First-principles data

Q: What does DFT-r2SCAN give for the (11-20) surface of molybdenum aluminum germanide (MoAlGe) (space group No. 153)?
A: The surface energy is 2.01 J/m².

Q: What does DFT-r2SCAN give for the (001) surface of MnFe2Co3 intermetallic (space group No. 123)?
A: The surface energy is 2.38 J/m².

Task: estimate the DFT-r2SCAN result for the (11-23) surface of palmierite-type Ba3Nb2O8 (space group No. 166).
Answer: surface energy 0.66 J/m²

Task: estimate the DFT-r2SCAN result for the (211) surface of Hf2In intermetallic (space group No. 140).
Answer: surface energy 1.56 J/m²